{"formula": "Al3Ni2", "sg": "P-3m1", "case": "interstitial B (B(i)), lowest-energy site, B referenced to B2H6 with H2 as by-product", "xc": "r2SCAN+rVV10 on rescaled r2SCAN geometries", "remark": "not checked against measurements; the lowest interstitial has a host atom off its site, which may take a high barrier to reach; in the undisturbed crystal it would dissolve less, bind to vacancies more strongly and perhaps move faster", "energy of solution ΔE_sol (ZPE not included) [eV]": 1.68, "ZPE-corrected solution energy (ZPE from r2SCAN) [eV]": 1.29}
{"formula": "an extra Mg atom in borophosphosilicate glass with three B and two P to 14 Si", "case": "charge +2, Fermi level at mid-gap, mean over cells' lowest sites", "xc": "r2SCAN+rVV10 on r2SCAN geometries", "remark": "not checked against measurements; the glass is a bond-switching model", "E_sol vs. bulk Mg [eV]": -1.46, "insertion energy relative to an isolated Mg atom [eV]": -3.27}
{"formula": "interstitial Ti in amorphous LaAlO3", "case": "charge state 0, averaged over the lowest-energy site in each cell", "xc": "DD-PBE0 on r2SCAN geometries", "remark": "not checked against measurements; a learned potential made the glass; charge or spin leaves the guest in some cells", "insertion energy relative to an isolated Ti atom [eV]": -2.27}
{"formula": "MoSi2", "sg": "I4/mmm", "case": "Y on Mo's site", "xc": "optB86b-vdW on r2SCAN geometries", "remark": "not checked against measurements; may not be converged with the cell's size", "heat of solution of yttrium (references: bulk Y and bulk Mo) [eV]": 3.13}
{"formula": "Al2Au", "sg": "Fm-3m", "case": "Ga-for-Au substitution (GaAu), element-rich limits at μi = μi(pure element) or where a vacancy formation energy reaches zero, other compounds neglected", "xc": "PBEsol on r2SCAN geometries", "remark": "not checked against measurements", "Ga impurity formation energy in the Au-rich limit, referenced to bulk Ga [eV]": 1.41, "Ga impurity formation energy in the Al-rich limit, referenced to bulk Ga [eV]": 0.05}
{"formula": "TaTiN2", "sg": "I41/amd", "case": "Be-for-Ti substitution (BeTi), alloy with ordered site occupancies", "xc": "optB86b-vdW on r2SCAN geometries", "remark": "not checked against measurements", "heat of solution of beryllium (references: bulk Be and bulk Ti) [eV]": 2.18}
{"formula": "TiN", "sg": "Fm-3m", "case": "Be-for-N substitution (BeN), element-rich limits at μi = μi(pure element) or where a vacancy formation energy reaches zero, other compounds neglected", "xc": "optB86b-vdW on r2SCAN geometries", "remark": "not checked against measurements", "Be impurity formation energy in the Ti-rich limit, referenced to bulk Be [eV]": 2.16, "Be impurity formation energy in the N-rich limit, referenced to bulk Be [eV]": 4.67}
{"formula": "extra Pb atom in organosilicate glass (SiCOH) with CH2 as a quarter of its bridges", "case": "net charge +1, Fermi energy at midgap, cell average over ground-state sites", "xc": "DD-PBE0 on r2SCAN geometries", "remark": "not checked against measurements; the glass is a bond-switching model", "insertion energy relative to an isolated Pb atom [eV]": -0.66}
{"formula": "TiSi2", "sg": "Cmcm", "case": "one P atom captured by the Ti monovacancy, P coordinated by 8 Si, vacancy formation energy included, P from PH3 releasing H2, removed Ti referenced to elemental Ti", "xc": "PBEsol on rescaled r2SCAN geometries", "remark": "not checked against measurements", "energy of solution ΔE_sol (ZPE not included) [eV]": 4.17, "ZPE-corrected solution energy (ZPE from r2SCAN) [eV]": 3.99}
{"formula": "MgSiO3 with an amorphous structure", "case": "one triplet O2 molecule, lowest-energy site in one cell, centered 2.33 Å from the nearest atom of the pristine glass, shortest O–O contact 2.63 Å", "xc": "rev-vdW-DF2 on r2SCAN+rVV10 geometries", "remark": "not checked against measurements; a learned potential made the glass; the search can miss sites where the gas takes an electron or reacts", "dissolution energy (referenced to the free gas, negative if favorable) [eV]": 0.29}
{"formula": "an extra W atom in amorphous HfAl2O5", "case": "charge +4, Fermi level at mid-gap, mean over cells' lowest sites", "xc": "DD-PBE0 on r2SCAN geometries", "remark": "not checked against measurements; a learned potential made the glass", "insertion energy relative to an isolated W atom [eV]": -6.21}
{"formula": "borosilicate glass with four B to 15 Si (modelled as Si30B8O72)", "case": "one HF molecule, at one cell's lowest site, centred 2.53 Å from the nearest atom of the undisturbed glass, closest contact H to O 1.62 Å", "xc": "rev-vdW-DF2 on r2SCAN+rVV10 geometries", "remark": "not checked against measurements; the glass is a bond-switching model", "dissolution energy (referenced to the free gas, negative if favorable) [eV]": -0.51}
{"formula": "Al2Pt", "sg": "Fm-3m", "case": "Pd-for-Al substitution (PdAl), element-rich limits at μi = μi(pure element) or where a vacancy formation energy reaches zero, other compounds neglected", "xc": "RPBE on r2SCAN geometries", "remark": "not checked against measurements", "Pd impurity formation energy in the Pt-rich limit, referenced to bulk Pd [eV]": -0.44, "Pd impurity formation energy in the Al-rich limit, referenced to bulk Pd [eV]": 0.88}
{"formula": "an extra W atom in amorphous SiOₓ with x = 1.5", "case": "charge +1, Fermi level at mid-gap, mean over cells' lowest sites", "xc": "DFT-r2SCAN", "remark": "not checked against measurements; the glass is a bond-switching model", "E_sol vs. bulk W [eV]": 5.30, "insertion energy relative to an isolated W atom [eV]": -2.62}
{"formula": "interstitial Rh in amorphous GeSe", "case": "net charge +2, Fermi energy at midgap, cell average over ground-state sites", "xc": "DD-PBE0 on r2SCAN geometries", "remark": "not checked against measurements; a learned potential made the glass", "insertion energy relative to an isolated Rh atom [eV]": -5.56}
{"formula": "Mo3Si", "sg": "Pm-3n", "case": "Cu on Mo's site, rich limits set by the pure elements or spontaneous vacancies, ignoring other compounds", "xc": "PBEsol on r2SCAN geometries", "remark": "not checked against measurements", "Cu impurity formation energy in the Mo-rich limit, referenced to bulk Cu [eV]": 1.95, "Cu impurity formation energy in the Si-rich limit, referenced to bulk Cu [eV]": 1.46}